r2SCAN meta-GGA predicts that a neutral missing Ti atom (v_Ti) (site 2 of 2) in Ti₅TaSb₂ (No. 115) (32-atom host supercell) has an electronic density of states near the Fermi level (within about 0.4 eV) of 1.197 states/eV per atom.

vdW-DF2 predicts that Sc₂FeRu₃C₂P₂ (No. 8) has an electronic density of states near the Fermi level (within about 0.4 eV) of 0.473 states/eV per atom.

DFT (PBEsol) predicts that neutral interstitial N (Nᵢ) in In₆Al₂N₅P₃ (No. 8) (32-atom host supercell) has an electronic density of states near the Fermi level (within about 0.4 eV) of 0.136 states/eV per atom.

r2SCAN meta-GGA gives a substitutional Al impurity at the Ga site (Al_Ga) (8-fold site) in Ca₂Au₄AgGa₃ (No. 115) (8.33% Al doping) an electronic density of states near the Fermi level (within about 0.4 eV) of 0.390 states/eV per atom.

GAM predicts that neutral interstitial O (Oᵢ) in Sr₄TaTi₃O₁₂ (No. 229) (40-atom host supercell) has an electronic density of states near the Fermi level (within about 0.4 eV) of 0.050 states/eV per atom.

r2SCAN meta-GGA predicts that a neutral missing Fe atom (v_Fe) (site 4 of 5) in Fe₈Pt₃Ni (No. 47) (48-atom host supercell) has an electronic density of states near the Fermi level (within about 0.4 eV) of 0.668 states/eV per atom, a spin polarization near the Fermi level of -64.75 %, a cell spin magnetic moment of 101.2 Bohr magnetons and a largest atomic spin magnetic moment of 3.229 Bohr magnetons.

SCAN+rVV10 predicts that Rh₄Zn₂SnSi (No. 123) has an electronic density of states near the Fermi level (within about 0.4 eV) of 0.308 states/eV per atom.

r2SCAN meta-GGA gives a substitutional Rh impurity at the Co site (Rh_Co) (8-fold site) in Co₃Ga₂Ge₂ (No. 71) (16.7% Rh doping) an electronic density of states near the Fermi level (within about 0.4 eV) of 0.389 states/eV per atom, a spin polarization near the Fermi level of -5.38 %, a cell spin magnetic moment of 3.067 Bohr magnetons and a largest atomic spin magnetic moment of 0.819 Bohr magnetons.

r2SCAN meta-GGA gives a neutral Cu vacancy (site 2 of 2) in WPd5Cu4 (P4/mmm) (40-atom cell) an electronic density of states near the Fermi level (within about 0.4 eV) of 0.725 states/eV per atom.

DFT-LDA predicts that neutral antisite Ta on the Zr sublattice (Ta_Zr) in ZrTaSeTe₃ (No. 156) (24-atom host supercell) has an electronic density of states near the Fermi level (within about 0.4 eV) of 0.512 states/eV per atom.

r2SCAN meta-GGA predicts that Ta substituting for Hf (18-fold site) in Hf2Fe12P7 (P-6) (1 in 4) (remark: doubtful) has an electronic density of states near the Fermi level (within about 0.4 eV) of 0.516 states/eV per atom, a spin polarization near the Fermi level of 30.99 %, a cell spin magnetic moment of 0.542 Bohr magnetons and a largest atomic spin magnetic moment of 2.015 Bohr magnetons.

DFT (PBEsol) gives a substitutional Sr impurity at the Ru site (Sr_Ru) in rutile ruthenium dioxide (1 out of 8) an electronic density of states near the Fermi level (within about 0.4 eV) of 0.586 states/eV per atom.